Computed values

Compound & System & Functional & Result \\
\hline
gaseous ReBr5 & name: rhenium pentabromide & ωB97M-V//ωB97X-D3(BJ) & Re 5d weight in the hole orbital created by vertical ionization 52 %; Br 4p weight in the hole orbital created by vertical ionization 47 %; rms radius of the orbital vacated by ionization without geometry relaxation 2.0 angstrom \\
gaseous ReO2Cl & name: chlorodioxorhenium & ωB97M-V//ωB97X-D3(BJ) & Re 5d weight in the hole orbital created by vertical ionization 65 %; Re 6s weight in the hole orbital created by vertical ionization 25 %; O 2p weight in the hole orbital created by vertical ionization 9 %; rms radius of the orbital vacated by ionization without geometry relaxation 1.3 angstrom \\